First-principles data

Compound & Symmetry & Functional & Valence spin splitting [meV] & Valence spin splitting coefficient α [eV Å] & Conduction spin splitting [meV] \\
\hline
Ba1 La4 O8 Sr1 & Pmc2$_{1}$ & r²SCAN + SOC & 21 & 0.21 & 0.00 \\